Calculated properties

r2SCAN gives Li6PO5I in F-43m a lattice constant a of 8.405 Å, a theoretical density of 3.127 g/cm³ and a mean distance to the closest neighbouring atom of 1.874 Å.
r2SCAN predicts that BaP$_{3}$ in C2/m has a lattice constant a of 11.75 Å, a b of 7.693 Å, a c-axis lattice parameter of 4.779 Å, a theoretical density of 3.831 g/cm³, a mean distance to the closest neighbouring atom of 2.443 Å and a β (conventional cell) of 112.4 degrees.
HSE06 gives Ca$_{2}$ZrSnN$_{4}$ in P2/m (at 4 GPa) a lattice constant a of 5.683 Å, a b of 3.262 Å, a c-axis lattice parameter of 5.877 Å, a theoretical density of 5.602 g/cm³ and a mean distance to the closest neighbouring atom of 2.275 Å.
r2SCAN gives PbMg$_{3}$SeTe$_{3}$ in Pmm2 a lattice constant a of 4.655 Å, a b of 9.094 Å, a c-axis lattice parameter of 6.622 Å, a theoretical density of 4.394 g/cm³ and a mean distance to the closest neighbouring atom of 2.734 Å.